## amorphous SiO2 surface with an OH density of 4.1 nm⁻², reaction [C4H12NSi]* + Mo(cht)(CO)3 → [C4H12NSi]Mo(cht)(CO)2* + CO (Mo(cht)(CO)3 = tricarbonyl(cycloheptatriene)molybdenum) at a full inhibitor layer of bis(dimethylamino)dimethylsilane (bound by SiMe2(NMe2)2 + H* → SiC4H12N* + C2H7N; 2.1 per nm²), less one molecule per cell,, 1.45 nm² supercell, gas pressure 10 Pa
transition-state theory on HSE06-D3(BJ)//r2SCAN+rVV10 results
remark: not checked against measurements; a lower path may exist; from a constrained structure, not a true saddle; one patch of a glass that a learned potential made; the constraint may raise the top; the reference layer relaxed to a lower form; the slab has a lower form; with estimated vibrations
log10(r_net / s⁻¹) per site at 150 °C, competing reactions neglected: -16.3
log10(r_net / s⁻¹) per site at 250 °C, competing reactions neglected: -13.5
log10(r_net / s⁻¹) per site at 350 °C, competing reactions neglected: -11.6

## film of HfO2 on nitrided-SiO2/Si(001), model's 80 Si atoms bonded to four Si in the Si in a stack
PBEsol on HSE06 geometries results
remark: atoms' shifts narrowly missed their lab check; one small model of the interface; the frozen core made Si's shifts 12% too large in test molecules
avg. initial-state Si 2p CLS vs. mean BE of interior Si: -0.04 eV
lowest initial-state shift ΔEB of the Si 2p level relative to its mean in the interior of the silicon: -0.62 eV
highest initial-state Si 2p XPS chemical shift from the mean peak position inside the silicon: 0.29 eV

## removal of one bromine atom from an isolated GeH3Br molecule to leave GeH3
CCSD(T)//ωB97X-D3(BJ) results
remark: not checked against measurements
0 K bond dissociation energy: 3.47 eV

## RuAl (space group Pm-3m), step along [010] on the Al-terminated (100) surface, unreconstructed, one layer high, from the vicinal (201) surface with terraces 6.0 Å wide, second lowest-energy edge termination in PBEsol at midway chemical potentials, whose least coordinated atom is Al with 8 neighbours, with 0.5 fewer Al atoms per period than the crystal and its terraces would have
RPBE on rescaled PBEsol geometries results
remark: the same calculation in r2SCAN+rVV10 missed its lab check
formation energy per step period at the center of the chemical potential range bounded by the pure elements: 979 meV
formation energy per unit length of step edge (chemical potentials centered between the pure-element bounds): 324.1 meV/Å
E_step per period (Ru-rich, μ_Ru = μ of pure Ru): 664 meV
E_step per period (Al-rich, μ_Al = μ of pure Al): 1294 meV

## amorphous Al2O3 surface with 7.2 F atoms per nm², RuO4 adsorbed, surface cell area 1.11 nm²
rev-vdW-DF2//r2SCAN+rVV10 results
remark: not checked against measurements; one patch of a glass that a learned potential made; the slab has a lower form
energy of molecular adsorption, with negative values meaning bound: -0.76 eV

## bare TiN(100), RuO4 adsorbed on a full inhibitor layer of butanal (bound by butanal → C4H7O* + ½ H2; 5.6 per nm²), 1.78 nm² cell, gas at 10 Pa
transition-state theory on optB88-vdW//r2SCAN+rVV10 results
remark: not checked against measurements; each molecule is taken to wait as the bound ion; the adsorbed precursor is ionized, so this holds only at about one per cell; with estimated vibrations
log10 of the equilibrium fractional coverage by the intact molecule at 250 °C, ignoring reactions: -1.6

## In-Ga-Zn oxide (amorphous, 1:3:6 metal atomic ratio), O atom (bonded to 1 Ga and 2 Zn; to 2 Ga and 1 Zn without the defect; 3.68 Å from the defect) at interstitial H (charge +1; as a hydroxyl; nearest metals Ga at 2.4 Å, Zn at 2.4 Å, Zn at 2.6 Å, Ga at 3.2 Å and Zn at 3.4 Å)
LAK on r2SCAN geometries results
remark: such values missed their lab check; a learned potential made the glass
¹⁷O quadrupole coupling constant (C_Q): -2.76 MHz

## P42/nmc tetragonal HfO2, Sr on 3.12% of cation sites, compensating O vacancies on 1.56% of O sites, coherent with the (111) plane of the polar phase at +2% biaxial strain, in its own most stable orientation, one SQS supercell (Hf31SrO63)
PBEsol results
remark: the same calculation in r2SCAN+rVV10 missed its lab check; the tetragonal cell is distorted, and is tetragonal only on average
average clamped static dielectric constant: 29.7
clamped out-of-plane static dielectric constant, with the fourfold axis tilted about 55° from the normal: 27.2
lowest eigenvalue of the clamped static dielectric tensor: 20.9
middle eigenvalue of the static dielectric tensor at fixed strain: 28.6
largest principal static εr at constant strain: 39.5